Simulation summary

According to r²SCAN+rVV10, polar orthorhombic ZrO2 (Pca2₁) with N on 3.12% of anion sites, charge-compensated by vacancies on 1.56% of O sites (biaxially strained (-2%) (001) film, Zr32O61N2 cell, single-domain reversal with the polar and non-polar spacer layers swapping roles) (remark: not checked against measurements) has a ferroelectric switching barrier of 56.0 meV per formula unit, an energy of the switched state relative to the initial state, with the dopant sites unchanged of 39.3 meV per formula unit and a spontaneous polarization Ps (half the switched charge along c) of 57.0 μC/cm2.
According to r2SCAN, polar orthorhombic (Pca21) ZrO2 with uncompensated vacancies on 1.56% of the O sites ((111) film at -2% biaxial strain, Zr32O63 cell, uniform polarization reversal through the tetragonal structure) (remark: not checked against measurements) has a ferroelectric switching barrier of 29.2 meV per formula unit, an energy of the switched state relative to the initial state, with the dopant sites unchanged of -2.0 meV per formula unit and a spontaneous polarization Ps (half the switched charge along c) of 56.6 μC/cm2.
At the PBEsol level, polar orthorhombic (Pca21) Hf0.5Zr0.5O2 with Ga on 3.12% of the cation sites and P on 3.12% of the cation sites (stress-free, one quasi-random Hf15Zr15GaPO64 cell, uniform polarization reversal through the tetragonal structure) (remark: not checked against measurements; the tetragonal structure is distorted) shows a ferroelectric switching barrier of 34.7 meV per formula unit, an energy of the switched state relative to the initial state, with the dopant sites unchanged of -5.3 meV per formula unit and a spontaneous polarization Ps (half the switched charge along c) of 45.4 μC/cm2.
According to HSE06 on r²SCAN+rVV10 geometries, La/W co-substituted Pca2₁ Hf0.5Zr0.5O2 (La on 6.25% of cation sites, W on 3.12% of cation sites) (stress-free, one Zr15Hf14La2WO64 SQS, most favourable unconstrained ferroelectric reversal path identified in a cell of 32 f.u.) (remark: not checked against measurements) has a ferroelectric switching barrier of 16.8 meV per formula unit.
According to PBEsol, vacancy-compensated La-doped Pca2₁ HfO2, La on 6.25% of cation sites and vacancies on 1.56% of O sites (Hf30La2O63 SQS (one configuration), (001) film strained biaxially by 0%, collective polarization reversal, o-t-o path) (remark: not checked against measurements; the tetragonal structure is distorted) has a ferroelectric switching barrier of 64.0 meV per formula unit, an energy of the switched state relative to the initial state, with the dopant sites unchanged of 40.5 meV per formula unit and a spontaneous polarization Ps (half the switched charge along c) of 47.8 μC/cm2.
According to HSE06 on r²SCAN+rVV10 geometries, vacancy-compensated Gd-doped Pca2₁ HfO2, Gd on 6.25% of cation sites and vacancies on 1.56% of O sites (film orientation (001), +1% biaxial strain, single quasi-random Hf30Gd2O63 supercell, lowest unconstrained path located for switching 32 formula units) (remark: not checked against measurements; the path passes a structure below both polar states) has a ferroelectric switching barrier of 15.9 meV per formula unit.
According to PBEsol, polar o-Hf0.5Zr0.5O2 co-doped with cation-site La (3.12%) and anion-site F (1.56%) (σ = 0, one Zr16Hf15LaO63F SQS supercell, coherent polarization reversal with polar/spacer layer exchange) (remark: not checked against measurements; another path to the same state is lower) has a ferroelectric switching barrier of 89.9 meV per formula unit.
At the LDA level, wz-AlN:Sr,Ge with 4.17% Sr and 4.17% Ge as percentages of all cation sites (stress-free, one Al44Sr2Ge2N48 SQS, homogeneous ferroelectric reversal along the path through the layered-hexagonal nonpolar reference) (remark: not checked against measurements) shows a ferroelectric switching barrier of 242.4 meV per formula unit, an energy of the switched state relative to the initial state, with the dopant sites unchanged of 5.1 meV per formula unit and a spontaneous polarization Ps (half the switched charge along c) of 133.3 μC/cm2.
According to PBEsol, wurtzite AlN with Ca on 8.33% of the cation sites and Ti on 8.33% of the cation sites ((0001) film at -1% biaxial strain, one quasi-random Al40Ca4Ti4N48 cell, uniform polarization reversal through the layered hexagonal structure) (remark: not checked against measurements) has a ferroelectric switching barrier of 396.2 meV per formula unit, an energy of the switched state relative to the initial state, with the dopant sites unchanged of 13.4 meV per formula unit and a spontaneous polarization Ps (half the switched charge along c) of 130.8 μC/cm2.
According to r2SCAN, Hf,C-codoped wurtzite AlN with 2.08% of the cation sites occupied by Hf and 2.08% of the anion sites by C (stress-free, one Al47HfCN47 SQS, homogeneous ferroelectric reversal along the path through the layered-hexagonal nonpolar reference) (remark: not checked against measurements) has a ferroelectric switching barrier of 224.5 meV per formula unit, an energy of the switched state relative to the initial state, with the dopant sites unchanged of 3.6 meV per formula unit and a spontaneous polarization Ps (half the switched charge along c) of 132.1 μC/cm2.
At the r2SCAN level, Si,C-codoped wurtzite AlN with 4.17% of the cation sites occupied by Si and 4.17% of the anion sites by C (stress-free, one Al46Si2C2N46 SQS, homogeneous ferroelectric reversal along the path through the layered-hexagonal nonpolar reference) (remark: not checked against measurements) shows a ferroelectric switching barrier of 256.2 meV per formula unit, an energy of the switched state relative to the initial state, with the dopant sites unchanged of 0.9 meV per formula unit and a spontaneous polarization Ps (half the switched charge along c) of 136.4 μC/cm2.
According to HSE06 on r²SCAN+rVV10 geometries, polar orthorhombic HfO2 (space group 29) with a cation-site Sn fraction of 6.25% (Hf30Sn2O64 SQS (one configuration), (001) film strained biaxially by -2%, collective polarization reversal, o-t-o path) (remark: not checked against measurements) has a ferroelectric switching barrier of 79.3 meV per formula unit.
According to HSE06 on r²SCAN+rVV10 geometries, wurtzite AlN with Ca on 16.7% of the cation sites and Ti on 16.7% of the cation sites ((0001) film at +1% biaxial strain, one quasi-random Al32Ca8Ti8N48 cell, lowest unconstrained path found for polarization reversal in 48 formula units) (remark: not checked against measurements) has a ferroelectric switching barrier of 44.8 meV per formula unit.
At the PBEsol level, vacancy-compensated Be-doped Pca2₁ HfO2, Be on 3.12% of cation sites and vacancies on 1.56% of O sites (0% biaxially strained (111) film, disorder represented by a single Hf31BeO63 SQS, concerted polarization flip, polar and spacer layers exchanging roles) (remark: not checked against measurements; another path to the same state is lower) shows a ferroelectric switching barrier of 87.1 meV per formula unit.
According to HSE06 on r²SCAN+rVV10 geometries, Sc/W co-substituted Pca2₁ HfO2 (Sc on 12.5% of cation sites, W on 6.25% of cation sites) (σ = 0, one Hf26Sc4W2O64 SQS supercell, coherent polarization reversal with polar/spacer layer exchange) (remark: not checked against measurements; may be too low, as this method's own top may lie elsewhere; another path to the same state is lower) has a ferroelectric switching barrier of 13.3 meV per formula unit.
At the r²SCAN+rVV10 level, vacancy-compensated Sc-doped Pca2₁ HfO2, Sc on 6.25% of cation sites and vacancies on 1.56% of O sites (Hf30Sc2O63 SQS (one configuration), (111) film strained biaxially by -1%, collective polarization reversal, anions crossing the cation planes, Pbcm-mediated) (remark: not checked against measurements) shows a ferroelectric switching barrier of 162.4 meV per formula unit, an energy of the switched state relative to the initial state, with the dopant sites unchanged of 4.7 meV per formula unit, a spontaneous polarization Ps (half the switched charge along c) of 66.8 μC/cm2 and a spontaneous polarisation normal to the film surface, Ps,⊥ of 39.3 μC/cm2.
At the r²SCAN+rVV10 level, vacancy-compensated La-doped Pca2₁ Hf0.75Zr0.25O2, La on 12.5% of cation sites and vacancies on 3.12% of O sites (stress-free, one Hf21Zr7La4O62 SQS, most favourable unconstrained ferroelectric reversal path identified in a cell of 32 f.u.) (remark: not checked against measurements) shows a ferroelectric switching barrier of 79.9 meV per formula unit.
At the r2SCAN level, polar orthorhombic (Pca21) Hf0.25Zr0.75O2 with Y on 6.25% of the cation sites and compensating vacancies on 1.56% of the O sites (stress-free, one quasi-random Zr23Hf7Y2O63 cell, uniform polarization reversal with the polar and spacer layers swapping roles) (remark: not checked against measurements) shows a ferroelectric switching barrier of 37.4 meV per formula unit, an energy of the switched state relative to the initial state, with the dopant sites unchanged of 14.7 meV per formula unit and a spontaneous polarization Ps (half the switched charge along c) of 46.1 μC/cm2.
At the r2SCAN level, vacancy-compensated Lu-doped Pca2₁ ZrO2, Lu on 6.25% of cation sites and vacancies on 1.56% of O sites (Zr30Lu2O63 SQS (one configuration), (111) film strained biaxially by -2%, collective polarization reversal, o-t-o path) (remark: not checked against measurements; probably an upper bound) shows a ferroelectric switching barrier of 25.2 meV per formula unit.
At the PBEsol level, polar orthorhombic (Pca21) Hf0.5Zr0.5O2 with N on 3.12% of the anion sites and compensating vacancies on 1.56% of the O sites ((001) film at 0% biaxial strain, one quasi-random Hf16Zr16O61N2 cell, uniform polarization reversal with the polar and spacer layers swapping roles) (remark: not checked against measurements) shows a ferroelectric switching barrier of 64.2 meV per formula unit, an energy of the switched state relative to the initial state, with the dopant sites unchanged of 35.0 meV per formula unit and a spontaneous polarization Ps (half the switched charge along c) of 52.1 μC/cm2.
According to r2SCAN, wz-AlN:Ca,Zr with 8.33% Ca and 8.33% Zr as percentages of all cation sites (film orientation (0001), +1% biaxial strain, single quasi-random Al40Ca4Zr4N48 supercell, lowest unconstrained path located for switching 48 formula units) (remark: not checked against measurements) has a ferroelectric switching barrier of 64.8 meV per formula unit.
According to HSE06 on r²SCAN+rVV10 geometries, wz-AlN:Mg,Ti with 8.33% Mg and 8.33% Ti as percentages of all cation sites (film orientation (0001), +2% biaxial strain, single quasi-random Al40Mg4Ti4N48 supercell, lowest unconstrained path located for switching 48 formula units) (remark: not checked against measurements) has a ferroelectric switching barrier of 69.4 meV per formula unit.
According to HSE06 on r²SCAN+rVV10 geometries, wurtzite-type ZnS with magnesium substituted on 16.7% of the cation sites (stress-free, one Zn40Mg8S48 SQS, most favourable unconstrained ferroelectric reversal path identified in a cell of 48 f.u.) (remark: not checked against measurements) has a ferroelectric switching barrier of 66.9 meV per formula unit.
According to LDA, Sr-doped, O-deficient Pca2_1 HfO2 with Sr on 3.12% of cation sites and O vacancies on 1.56% (charge-compensating) plus 3.12% (uncompensated) of the O sites (zero stress, one Hf31SrO61 SQS supercell, coherent switching path through the t-phase) (remark: not checked against measurements) has a ferroelectric switching barrier of 67.4 meV per formula unit, an energy of the switched state relative to the initial state, with the dopant sites unchanged of 40.3 meV per formula unit and a spontaneous polarization Ps (half the switched charge along c) of 51.3 μC/cm2.